Calculated properties

CaGaN (space group P4/nmm) by r2SCAN → critical temperature Tc (Coulomb pseudopotential μ* = 0.10) 0.00 K, critical temperature Tc (Coulomb pseudopotential μ* = 0.16) 0.00 K